DFT results

compound  case  method  remark  ¹⁴N principal hyperfine coupling constant (smallest in magnitude) [MHz]  intermediate-magnitude principal value of the ¹⁴N hyperfine tensor [MHz]  largest-magnitude principal component of the nitrogen-14 hyperfine interaction [MHz]  core-polarization correction to the ¹⁴N Fermi-contact hyperfine coupling [MHz]
wurtzite aluminum nitride  $\mathrm{Mg_{Al}}$-$\mathrm{V_{Al}}$, charge 0, spin 1, about Cs symmetry, nucleus: N with 3 Al at 1.89 to 1.90 Å, with the most spin  HSE06  the ground state is unsure; may be spin-contaminated  -5.87  -6.11  50.9  -18.8